First-principles data

When Ir2FeHf3 [P4/mmm] (-1.2% (001) biaxial strain) is calculated with r²SCAN (remark: doubtful), the magnetization M is 0.28 μB per atom. When In3Au2Sb2 [Fmm2] (pressure: 4 GPa) is calculated with N12, the electronic DOS in a window of about ±0.2 eV centered on the Fermi energy is 0.399 states/eV per atom. We ran GAM on LiSeAsS [Cm] and found that its 193 nm extinction coefficient is 1.418. We ran r²SCAN on AuAs3O8 [C2/m] and found that its atomic volume is 14.4 Å^3/atom.